Simulation summary

1. CuSnO2 in Pm: PBE+D3(BJ) density ρ 6.760 g/cm^3, average distance from each atom to its closest neighbor 2.026 angstrom, length of lattice vector a 4.544 angstrom, b 3.294 angstrom, c 10.62 angstrom, cell angle beta (conventional cell) 96.92 degrees
2. W3AlC2 in P63/mmc: DFT (LDA) N(E) within ~0.4 eV of E_F 0.673 states/eV per atom